YxIn1−xTaO4 (x = 0.75) (P2/c), random mixed crystal / r²SCAN / formation energy from the elements: -3.31 eV/atom
α-aluminium oxide, interstitial O next to H in an interstitial position / HSE06 (remark: the host may rearrange around H_i–O_i(-3)) / Eb (Fermi level at the conduction band minimum, positive if bound): -0.25 eV
Ga2Te5 (I4/m), (101) surface, ending in Te over Ga / r2SCAN+rVV10 / γ_surf: 0.42 J/m²
double perovskite PtZnLa2O6, O vacancy, 4e (0.35, 0.21, 0.05) / r2SCAN with HSE06 band edges (remark: further charges may be stable) / charge-state transition level (2+/1+) referenced to the VBM: 0.58 eV / charge-state transition level (2+/1+) under the CBM: 2.77 eV / charge-state transition level (1+/0) referenced to the VBM: 1.13 eV / donor ionization energy (1+/0): 2.22 eV